tetragonal ZrOS (space group P4/nmm, No. 129)
functional: r2SCAN meta-GGA
bulk modulus K: 180 GPa

ScCuGa2 (space group Cmcm, No. 63)
functional: DFT (PBEsol)
bulk modulus K: 106 GPa

Pd5PbGe (space group P4/mmm, No. 123)
functional: HSEsol
bulk modulus K: 169 GPa

Mn5Pt (space group C2/m, No. 12)
functional: DFT (PBEsol)
remark: doubtful
bulk modulus K: 169 GPa

Hg2BeSTe2 (space group I-4m2, No. 119)
functional: DFT (PBEsol)
bulk modulus K: 53 GPa

Na3Mg4Y (space group P4/mmm, No. 123)
functional: DFT (PBEsol)
bulk modulus K: 21 GPa

Ta2Re4Mo (space group C2/m, No. 12)
functional: MACE-MPA-0 (machine-learned potential)
bulk modulus K: 326 GPa

TaAg (space group P4/mmm, No. 123)
functional: HSE12s
bulk modulus K: 161 GPa

La4SbTe3 (space group Cmmm, No. 65)
functional: PET-MAD-S 1.6 (machine-learned potential)
bulk modulus K: 54 GPa

L12 TiIr3 (space group Pm-3m, No. 221), at 2 GPa
functional: HSE06 hybrid DFT
bulk modulus K: 344 GPa

Ni4Cd3Al (space group I4/mmm)
functional: r2SCAN meta-GGA
remark: doubtful
bulk modulus K: 138 GPa

Ca3Ag2Sn (space group P4/mmm, No. 123)
functional: HISS
bulk modulus K: 36 GPa

RuZn7 (space group Fm-3m, No. 225)
functional: PET-OMat-S (machine-learned potential)
bulk modulus K: 100 GPa

HfSc2Cu (space group P4/mmm, No. 123)
functional: DFT (PBEsol)
bulk modulus K: 87 GPa

ordered Mg0.5Cd0.5S (space group P-4m2, No. 115)
functional: DFT (PBEsol)
bulk modulus K: 60 GPa

TiSn2O6 (space group P-31m, No. 162)
functional: DFT (PBEsol)
bulk modulus K: 201 GPa